Simulation summary

HSE06+D3 predicts that CaPt17S36 (space group P2/m, #10) has a magnetic moment per atom of 0.00 μB per atom.